| Crystal | Symmetry | System | Functional | Remark | Result |
|---|---|---|---|---|---|
| tetragonal K₂SnGeCl₆ | P4/mmm | at 6 GPa | PET-OMAD-S (machine-learned potential) | - | volume 25.7 Å³/atom |
| cubic SiGa | Fm-3m | - | DFT (PBE) | doubtful: it includes the strain energy of another functional's geometry | energy relative to the I-4m2 structure 45.17 meV/atom |
| PbSrZr2O6 | Amm2 | - | WC | - | hole mass (harmonic mean over directions) 1.459 m_e |
| rhombohedral MnBi₂Te₄ | R-3m | +4.5% uniaxial strain along [11-20] | DFT-LDA | not the ground state | magnetic moment 0.71 μB/atom |